Cu (Fm-3m), Mn on Cu's site at the intrinsic stacking fault on (111) by RPBE on r2SCAN geometries (remark: not checked against measurements) → segregation energy at the site closest to the fault plane (negative = bound) -0.003 eV
gas-phase dissociative electron attachment e⁻ + GeMe3(NCO) → GeMe3 + NCO⁻ by ωB97M-V//ωB97X-D3(BJ) (remark: not checked against measurements) → thermochemical threshold at 0 K 1.04 eV
α-cristobalite SiO₂(101) with 4.9 × 10¹⁴ NH₂ groups per cm², reaction N-H* + Si2Cl6 → N-Si(SiCl3)Cl2* + HCl (first ligand exchange; SiCl3 = trichlorosilyl), A = 1.63 nm² per surface cell by RPBE//r2SCAN+rVV10 (remark: not checked against measurements; the surface is metastable, as it has a lower form) → adsorption energy before reaction (negative if bound) 0.75 eV, ΔE_rxn from the separated reactants to the separated products 0.85 eV, best-site reaction energy including product desorption, from separated reactants to separated products (best of the sites found) 0.63 eV, reaction energy from separated reactants to adsorbed products, before desorption 0.91 eV, product desorption energy -0.06 eV
shorted FeCAP made of (001)-oriented Pca21 Hf₀.₅Zr₀.₅O₂ and W(110) electrodes, 8 cation planes thick, ordered alloy, bcc W strained to fit the film, abrupt single-domain model, polarization counted from cubic fluorite, with 1/6 O removed for each outermost cation at its top interface, polarized away from the top interface by RPBE on r2SCAN+rVV10 geometries (remark: the same calculation in HSE06 missed its lab check) → electron barrier Φ_e at the interface with negative bound polarization charge 1.39 eV, n-type SBH (polarization into the interface) 1.69 eV, E_F − E_V at the interface that the polarisation points away from 2.77 eV, hole SBH at the interface on the head side of the polarization vector 2.47 eV
AlN(10-10), with one NH2 on each top Al and one H on each top N, band of the rock of NH2 bonded to Al (mixed with the Al-N stretch of NH2 bonded to Al; motion of the slab's own bonds; 4 modes per cell) at the reacting site before the step N-H* + Hf(NEtMe)4 → N-Hf(NEtMe)3* + HNEtMe, 0.9 nm² cell by r2SCAN+rVV10 (remark: not checked against measurements; less sure, as it couples to atoms that were held) → IR intensity per cell from the dynamic dipole normal to the surface 71 km/mol
5-atom ruthenium nucleus on the clean α-Al₂O₃(0001) surface, energetically best arrangement flat on the substrate by r2SCAN+rVV10 (remark: the flat form isn't level) → smallest Ru-Ru separation within the cluster 2.30 Å, distance to the nearest surface O atom 2.03 Å, Bader net charge on the supported cluster (positive = electron-deficient) -0.21 e, net spin magnetisation of the cluster by Hirshfeld partitioning 4.0 μB, cluster/support interaction energy with the isolated cluster kept at its adsorbed geometry (positive for attraction) 7.00 eV
gaseous Ta(NtBu)F3, name: (tert-butylimido)trifluorotantalum by binary-encounter-Bethe (BEB) theory on Hartree-Fock orbitals with an ωB97M-V threshold (remark: not checked against measurements; Hartree-Fock's electronic state may differ from DFT's) → electron-impact ionization rate constant (Maxwellian EEDF, T_e = 2 eV) 2.9e-16 m³/s, electron-impact ionization rate constant (Maxwellian EEDF, T_e = 3 eV) 2.5e-15 m³/s, electron-impact ionization rate constant (Maxwellian EEDF, T_e = 5 eV) 1.8e-14 m³/s, electron-impact ionization rate constant (Maxwellian EEDF, T_e = 10 eV) 1e-13 m³/s
MgCp2 adsorbed on bare Mo(110), coverage 0.89 per nm², intact by rev-vdW-DF2 (remark: partly dissociated, with a bond stretched by over 18%) → shortest interfacial Mg-Mo bond, adsorbate Mg to substrate Mo 2.80 Å
4H-CSi, H–C complex (Hᵢ–C_Si), 4H polytype, -1 charge state, Si site with 4 C neighbors at 1.88–1.89 Å by DFT (r2SCAN) → mean Bader charge per atom for 3 Si atoms lying 3.2 Å from the defect center 2.74 e, mean Bader charge per atom for 2 C atoms lying 4.7 Å from the defect center -2.74 e
Cl-terminated Si(111) (one Cl per top-layer Si atom), In atom (in C2H6In; bonded to 2 C, and to Cl of the surface) of reacted InMe3 (split into C2H6ClIn (with Cl from the slab, with no bond to the surface) and CH3 (on Si)), 0.87 nm⁻² coverage by r2SCAN on r2SCAN+rVV10 geometries (remark: other products may be lower) → initial-state Bader charge of In (no core hole) 1.29 e, final-state partial charge on In from Bader analysis, including the charge of the core hole 1.67 e, adsorbate's uptake of Bader electrons in response to core ionisation (overstates the charge transfer) 0.26
conversion of H₂O and SiH(GeH₃)(SiH₃)₂ to Si(OH)(GeH₃)(SiH₃)₂ and H₂ in an aqueous medium, 1 M in pure H2O, no dissociation, no explicit solvent waters by ωB97M-V/SMD//B3LYP-D4 (remark: checked against only a few measurements) → ΔG of reaction (25 °C) -35.6 kJ mol⁻¹, ΔE_elec of reaction -22.4 kJ mol⁻¹
In-Ga-Zn oxide (amorphous, 4:1:1 metal atomic ratio), In atom (bonded to 6 O at 2.06 to 2.58 Å), defect-free, melt-quenched sample 3 by LAK on r2SCAN geometries (remark: such values missed their lab check, which had only other elements; a learned potential made the glass) → nuclear quadrupole interaction constant C_Q(¹¹⁵In) 244 MHz
anatase-type TiO₂ with Ti-site co-doping by 1 Ga and 1 Ta per 16 formula units, lowest-energy config. found, stress σ = 0 by DFT-PBEsol (remark: the same calculation in r2SCAN+rVV10 missed its lab check; these methods wrongly put other TiO2 phases below rutile) → relative phase energy E − E(rutile) -45.6 meV per formula unit
In-Ga-Zn oxide (amorphous, 2:1:1 metal atomic ratio), In atom (with a share of the trapped electrons; neighbours O at 2.11, 2.20, 2.23, 2.37 and 2.41 Å; nearest metal Ga at 2.87 Å; 1.83 Å from the defect) at an O vacancy (charge 0; the missing O was bonded to 1 In, 1 Ga and 1 Zn; nearest metals Ga at 1.4 Å, In at 1.8 Å, Zn at 2.0 Å, In at 3.6 Å and In at 3.8 Å) by HSE06 ΔSCF on r2SCAN geometries (remark: not checked against measurements; a learned potential made the glass) → ΔBE(In 3d) relative to the In mean in the defect-free film -0.49 eV
ionizing electron collision that splits a free OsBr molecule to give Br + Os⁺ + 2e by CCSD(T)//ωB97X-D3(BJ) (remark: not checked against measurements; includes a large, rough spin-orbit shift) → thermochemical threshold at 0 K 11.17 eV
interstitial O₂ in an amorphous In–Ga–Zn oxide with atomic ratio In:Ga:Zn = 1:1:2, adjacent to a void, where the charge 0 state is a triplet O₂ molecule with no metal bound to either O, Fermi energy at the conduction band edge, relative to gaseous O₂ by DFT (r2SCAN) (remark: a learned potential made the glass; not checked against measurements, and a related check on crystals missed; without dispersion; one site in one model) → formation energy at charge 0 0.83 eV, formation energy at charge -1 0.71 eV, formation energy at charge -2 0.51 eV
•Ge≡Ge3 defect near the GeO₂/Ge(001) interface, 1.5 Å into the Ge from interface 2, total charge +1, reaction: Ge-H + H in a bond of the channel → bare Ge + H2 by HISS + transition-state theory with a kT/h prefactor (remark: one path at one site in one model; not checked against measurements) → log10(k_reverse [s⁻¹]) at 125 °C, incl. ZPE 4.3, log10(k_reverse [s⁻¹]) at 400 °C, incl. ZPE 8.0
amorphous In-Ga-Zn oxide (In:Ga:Zn = 1:3:6), O atom (bonded to 1 Ga and 3 Zn; to 1 Ga and 2 Zn without the defect; 3.31 Å from the defect) at an O vacancy (charge 0; the missing O was bonded to 1 Ga and 3 Zn; nearest metals Zn at 1.5 Å, Zn at 1.6 Å, Zn at 1.9 Å, Ga at 2.6 Å and Zn at 3.1 Å) by LAK on r2SCAN geometries (remark: such values missed their lab check; a learned potential made the glass; includes a lasting rearrangement of the glass) → ¹⁷O quadrupolar coupling constant C_Q 4.09 MHz
the gas-phase reaction Ru(dmbd)(CO)2 + SiH3NHSiH3 → RuH(N(SiH3)2)(dmbd)(CO)2, second reactant: a molecular model of an imide bridge; surface modeled: silicon nitride; dmbd: 2,3-dimethylbutadiene by ωB97X-D3(BJ) (remark: the new group bends back onto the metal, which a surface may not allow) → product H-N distance for the bond that was broken 2.79 Å, MBO of the broken H–N bond in the product 0.00, r(Ru–H) for the bond formed in the product 1.59 Å, Mayer bond order (MBO) of the newly formed Ru–H bond in the product 0.84, r(Ru–N) for the bond formed in the product 2.15 Å, Mayer bond order (MBO) of the newly formed Ru–N bond in the product 0.45
porous organosilicate glass (SiCOH) with two methyl groups to three Si (modelled as Si27C18O45H54), one Ar atom, at one cell's bottleneck, centred 2.52 Å from the nearest atom of the undisturbed glass, closest contact Ar to H 2.83 Å by r2SCAN+rVV10 (remark: the glass is a bond-switching model) → hop distance over the barrier 5.5 Å, maximum host-atom displacement between the endpoints of the migration step 0.1 Å, E_m of that single hop from its higher-energy site (coarser settings) 0.04 eV, single-jump E_a from the more stable side (coarser settings) 0.08 eV
reaction MeCpH* → (MeCp)* + H* on Si-terminated PtSi(011) (axes b < a < c), MeCpH: 1-methylcyclopentadiene by optB88-vdW//rev-vdW-DF2 (remark: the same calculation in rev-vdW-DF2 missed its lab check) → reaction barrier measured from the adsorbed reactant 1.28 eV, apparent activation energy relative to the gas-phase reactant -0.90 eV
Zr(NEtMe)4 adsorbed on bare MgO(100), coverage 0.71 per nm², intact by r2SCAN+rVV10 → deformation energy of the substrate 0.73 eV, adsorbate deformation energy 1.37 eV, adsorbate-slab interaction energy, excluding deformation energies -3.91 eV, non-local dispersion part of the adsorption energy -1.06 eV
sphalerite-type GaN with Zn and Ta occupying 8.33% and 4.17% of the cation sublattice, respectively, zero external stress, random alloy modelled by one Ga₄₂Zn₄Ta₂N₄₈ SQS by r2SCAN+rVV10 → mean Bader charge on Ga atoms 1.65 e, mean Bader charge on Ta atoms 2.50 e, mean Bader charge on Zn atoms 1.11 e, mean Bader charge on N atoms -1.64 e
amorphous In₂O₃ (a-In₂O₃), In atom (with a share of the trapped electrons; neighbours O at 2.08, 2.09, 2.27 and 2.31 Å; nearest metal In at 2.83 Å; 2.79 Å from the defect) at interstitial H (charge -1; as a hydroxyl; nearest metals In at 2.6 Å, In at 2.7 Å, In at 2.8 Å, In at 2.8 Å and In at 3.1 Å) by DFT (r2SCAN) (remark: not checked against measurements; a learned potential made the glass; it may ionize in a larger cell; metals trap two of the electrons, and in HSE06 such forms are almost never as stable as charge +1; includes a lasting rearrangement of the glass; without the cell's charged background, about 0.2 eV higher per unit of positive charge; with the core hole its sign may differ) → In 1s binding energy shift in the initial-state approximation, relative to the In mean in the pristine film 0.24 eV, initial-state ΔBE(In 1s) vs. the same atom without the defect 0.11 eV